Computed values

Compound; Case; Functional; Average N-Rh distance in the surface bonds [Å]; Average C-Rh distance in the surface bonds [Å]; Mean net Bader charge of the largest adsorbed fragment per molecule [e]; Δμz of the cell relative to the uninhibited surface, with z along the outward normal and positive meaning positive end outward [e Å]
bare Rh(111) surface; inhibitor layer of aniline (bound by aniline → C6H6N* + ½ H2), grafting density 1.0 molecules/nm², 0.99 nm² simulation cell; r2SCAN+rVV10; 2.06; 2.18; -0.42; 0.47